Simulation summary

LAK on r²SCAN geometries run on a-InGaZnO (In:Ga:Zn = 3:1:1), Ga atom (bonded to 5 O; 3.05 Å from the defect) at interstitial H (charge -1; as a hydroxyl; nearest metals Zn at 2.3 Å, In at 2.5 Å, Zn at 2.5 Å, In at 2.7 Å and In at 3.0 Å) (remark: such values missed their lab check; a learned potential made the glass; metals trap two of the electrons, and in HSE06 such forms are almost never as stable as charge +1) finished: ⁷¹Ga quadrupolar coupling constant C_Q = -29.1 MHz
binary-encounter-Bethe (BEB) theory on Hartree-Fock orbitals with an ωB97M-V threshold run on gaseous S(OtBu)2, name: bis(tert-butoxo)sulfur (remark: not checked against measurements) finished: total electron-impact ionization cross section at 70 eV = 26.5 Å², total electron-impact ionization cross section at 100 eV = 26.1 Å², total electron-impact ionization cross section at 200 eV = 21.1 Å², total electron-impact ionization cross section at 500 eV = 12.5 Å², total electron-impact ionization cross section at 1000 eV = 7.59 Å²
ωB97M-V/SMD//B3LYP-D4 run on rupture of the Si–H bond in SiH2(OH)-H on reaction with F⁻ in aqueous medium, 3 further explicit waters, etchant at 1 mol/L, an alternative to the lowest path found, associative path (remark: this method missed its lab check) finished: effective activation Gibbs energy at 25 °C (maximum rise above the lowest preceding minimum, reactants included) = 87.7 kJ/mol
HSE run on beta-MoSi2 in P6222, interstitial P (remark: a lower state may be missing; a further charge may be stable; this method missed its lab check) finished: q_max (stable charge states) = 1 e
transition-state theory on RPBE with PBEsol's prefactor run on adsorbed Zn monomer at a type-B step (triangular microfacet) on Hf(0001) (remark: the same calculation in r2SCAN+rVV10 missed its lab check on barriers) finished: terrace site-to-site jump frequency per path at 25 °C = 1.4e+09 s⁻¹, terrace site-to-site jump frequency per path at 100 °C = 6.1e+09 s⁻¹, terrace site-to-site jump frequency per path at 250 °C = 3.4e+10 s⁻¹, terrace site-to-site jump frequency per path at 400 °C = 8.7e+10 s⁻¹
RPBE//r²SCAN+rVV10 run on HF-dosed fluorinated α-Al2O3(0001), 15.3 bridging F/nm² before dosing and 4.4 HF/nm² adsorbed, reaction HF(g) → HF(surface, split or whole), 1.37 nm² cell (remark: not checked against measurements; a rebuilt layer, which a real surface needn't reach) finished: average reaction energy from zero to this coverage = -0.54 eV, mean reaction energy between 2.9 nm⁻² and this coverage = -0.60 eV
HSE06 ΔSCF on r²SCAN geometries run on m-hafnium dioxide, Y–S defect pair (Y_Hf–S_O), charge +1, on the O site with 3 Hf at 2.04 to 2.14 Å, atom: O with 1 S at 1.71 Å, 2 Hf at 2.12 to 2.52 Å and 1 Y at 2.23 Å, 1.7 Å from the defect (remark: such values missed their lab check) finished: oxygen 1s core-electron binding energy minus its value at the same site in the defect-free lattice = 2.14 eV, O 1s core-level shift with respect to the site-averaged pristine bulk value = 1.88 eV
harmonic transition-state theory on rev-vdW-DF2 run on the reaction cyclo[C(CHO)CHCHCHCH]* → cyclo[C(CO)CHCHCHCH]* + H* on Rh(100) (remark: this method missed its lab check on barriers) finished: base-10 logarithm of the forward reaction rate constant in s⁻¹ at 200 °C = 6.7, base-10 logarithm of the forward reaction rate constant in s⁻¹ at 300 °C = 7.8, base-10 logarithm of the forward reaction rate constant in s⁻¹ at 400 °C = 8.6, log10(k_rev/s⁻¹) at 300 °C, per site at unit coverages = 6.6